Calculated properties

ZrTiAu intermetallic (Imma, No. 74) by PBEsol => ΔH$_f$ -0.36 eV/atom